Within r2SCAN meta-GGA, cubic NbFe3N4 [No. 221] is found to have a D_calc of 6.72 g/cm3, a decomposition energy ΔEd (compound minus competing phases) of 113 meV atom⁻¹, an atomization energy per atom of 5.29 eV per atom and a DOS at the Fermi level of 0.33 per eV per atom. Within DFT (PBE), hexagonal W3Ti2SiC4 [No. 187] is found to have a D_calc of 10.59 g/cm3, a decomposition energy ΔEd (compound minus competing phases) of 41 meV atom⁻¹, an atomization energy per atom of 7.58 eV per atom and a DOS at the Fermi level of 0.37 per eV per atom. Within r²SCAN+rVV10, rhombohedral Ca4Li [No. 166] is found to have a D_calc of 1.43 g/cm3, a decomposition energy ΔEd (compound minus competing phases) of 57 meV atom⁻¹, an atomization energy per atom of 2.05 eV per atom and a DOS at the Fermi level of 1.23 per eV per atom. triclinic IrCuF6 [No. 2] was studied in r2SCAN meta-GGA, where its D_calc equals 6.32 g/cm3, its decomposition energy ΔEd (compound minus competing phases) equals -58 meV atom⁻¹ and its atomization energy per atom equals 3.77 eV per atom. FeGa3O6 [Cm] was studied in r2SCAN meta-GGA, where its D_calc equals 5.59 g/cm3 and its atomization energy per atom equals 4.91 eV per atom. Measurements on DyO2H (monoclinic, P21/m) find a density of 7170 kg/m³. tetragonal DyO2H [No. 113] was studied in r2SCAN meta-GGA, where its D_calc equals 7.77 g/cm3 and its decomposition energy ΔEd (compound minus competing phases) equals -31 meV atom⁻¹. Rb4Au7Sn2 [R-3m] was studied in DFT (PBE), where its D_calc equals 7.88 g/cm3, its decomposition energy ΔEd (compound minus competing phases) equals -62 meV atom⁻¹, its atomization energy per atom equals 2.72 eV per atom and its DOS at the Fermi level equals 0.29 per eV per atom. tetragonal Ir2LaB2 [No. 129] was studied in r2SCAN meta-GGA, where its D_calc equals 11.60 g/cm3, its decomposition energy ΔEd (compound minus competing phases) equals 286 meV atom⁻¹, its atomization energy per atom equals 6.67 eV per atom and its DOS at the Fermi level equals 0.41 per eV per atom. Within r2SCAN meta-GGA, Ba2NF [Cccm] is found to have a D_calc of 5.56 g/cm3, a decomposition energy ΔEd (compound minus competing phases) of 25 meV atom⁻¹ and an atomization energy per atom of 4.38 eV per atom. orthorhombic Al2Cu5B3S10 [No. 21] was studied in DFT (PBE), where its D_calc equals 3.76 g/cm3, its decomposition energy ΔEd (compound minus competing phases) equals 15 meV atom⁻¹ and its atomization energy per atom equals 4.21 eV per atom. As measured, CrOCl (Pmmn) has a density of 3.5 g/cm³. Within r²SCAN+U, orthorhombic chromium(III) oxychloride [No. 59] is found to have a D_calc of 3.46 g/cm3. tetragonal Tl2TeBr2Cl4 [No. 87] was studied in r²SCAN+rVV10, where its D_calc equals 5.26 g/cm3, its decomposition energy ΔEd (compound minus competing phases) equals -1 meV atom⁻¹ and its atomization energy per atom equals 2.63 eV per atom. Within r2SCAN meta-GGA, trigonal Ga3Ni2 [No. 164] is found to have a D_calc of 7.98 g/cm3, a decomposition energy ΔEd (compound minus competing phases) of -42 meV atom⁻¹, an atomization energy per atom of 3.99 eV per atom and a DOS at the Fermi level of 0.26 per eV per atom. orthorhombic ScLaSe3 [No. 63] was studied in r2SCAN meta-GGA, where its D_calc equals 5.52 g/cm3, its decomposition energy ΔEd (compound minus competing phases) equals -6 meV atom⁻¹ and its atomization energy per atom equals 5.28 eV per atom. monoclinic scandium oxyfluoride was studied in r²SCAN+rVV10, where its D_calc equals 3.90 g/cm3 and its atomization energy per atom equals 6.78 eV per atom. r-boron monosulfide [No. 166] was studied in r²SCAN+rVV10, where its D_calc equals 2.59 g/cm3 and its atomization energy per atom equals 5.18 eV per atom. Within r²SCAN+rVV10, BaSe11O23 [Pm] is found to have a D_calc of 4.46 g/cm3, a decomposition energy ΔEd (compound minus competing phases) of 34 meV atom⁻¹ and an atomization energy per atom of 3.71 eV per atom. orthorhombic Hg2NaCsS3 [No. 25] was studied in r²SCAN+rVV10, where its D_calc equals 5.74 g/cm3, its decomposition energy ΔEd (compound minus competing phases) equals 112 meV atom⁻¹ and its atomization energy per atom equals 2.50 eV per atom. Ca3PN [Pnma] was studied in r2SCAN meta-GGA, where its D_calc equals 2.63 g/cm3, its decomposition energy ΔEd (compound minus competing phases) equals -114 meV atom⁻¹ and its atomization energy per atom equals 4.13 eV per atom. hexagonal Fe2CsO3F [No. 182] was studied in DFT (PBE), where its D_calc equals 3.74 g/cm3, its decomposition energy ΔEd (compound minus competing phases) equals 0 meV atom⁻¹ and its atomization energy per atom equals 4.67 eV per atom. Within r2SCAN meta-GGA, tetragonal AuCu2LaSi [No. 107] is found to have a D_calc of 8.86 g/cm3, an atomization energy per atom of 4.48 eV per atom and a DOS at the Fermi level of 0.477 per eV per atom. tetragonal CrSrSiS4 [No. 82] was studied in r²SCAN+rVV10, where its D_calc equals 3.13 g/cm3, its decomposition energy ΔEd (compound minus competing phases) equals 52 meV atom⁻¹ and its atomization energy per atom equals 4.59 eV per atom. Within r²SCAN+U, hexagonal V2KRbF6 [No. 194] is found to have a D_calc of 3.74 g/cm3 and a decomposition energy ΔEd (compound minus competing phases) of 42 meV atom⁻¹. orthorhombic PdMnF4 [No. 31] was studied in r²SCAN+U, where its D_calc equals 4.84 g/cm3 and its decomposition energy ΔEd (compound minus competing phases) equals 15 meV atom⁻¹.